Simulation summary

Calculations on a Cl dopant on a S site (Cl<sub>S</sub>) in BeCd<sub>2</sub>MgS<sub>4</sub> (I-4, tetragonal) with the study of a defect in HSE06 (with r2SCAN's lattice and size correction) yield a HSE06 chlorine donor ionization energy of 0.19 eV, a HSE06 defect acceptor level above the VBM of 3.13 eV and a deepest defect transition level measured from the nearer of the VBM and CBM (HSE06) of 0.19 eV.
With the study of a defect in HSE06 (with r2SCAN's lattice and size correction), we obtain for Cl on O's site in Be4BO4N (R3m) a HSE06 chlorine donor ionization energy of 1.11 eV, a HSE06 defect acceptor level above the VBM of 5.92 eV and a deepest defect transition level measured from the nearer of the VBM and CBM (HSE06) of 1.11 eV.
Calculations on a Cl dopant on an O site (Cl<sub>O</sub>) in SrTl<sub>2</sub>O<sub>2</sub> (R-3m, rhombohedral) with a hydrogen-like model (on r2SCAN+rVV10's band mass) (remark: a hydrogen-like estimate) yield a HSE06 chlorine donor ionization energy of 0.01 eV and a deepest defect transition level measured from the nearer of the VBM and CBM (HSE06) of 0.01 eV.